DFT results

We ran r2SCAN+U on HfV2O6 (C2/m) and found that its maximum atomic magnetic moment μ_max is 0.73 μB, its net magnetization is 0.00 T and its E(lowest non-FM order) − E(FM) is -1 meV per magnetic atom. When Sr7In3N2 (Cmmm, orthorhombic) is calculated with r²SCAN, the maximum atomic magnetic moment μ_max is 0.22 μB, the net magnetization is 0.00 T, the abs(P(EF)) is 0.00 % and the E(lowest non-FM order) − E(FM) is -19 meV per magnetic atom. When Ni7Cu2 (P-31m, trigonal) is calculated with r²SCAN, the maximum atomic magnetic moment μ_max is 0.74 μB, the net magnetization is 0.55 T, the abs(P(EF)) is 72 % and the E(lowest non-FM order) − E(FM) is 15 meV per magnetic atom. We ran r2SCAN+U on TiV2O4 (Cmmm, orthorhombic) and found that its maximum atomic magnetic moment μ_max is 2.11 μB, its net magnetization is 0.00 T and its E(lowest non-FM order) − E(FM) is -213 meV per magnetic atom.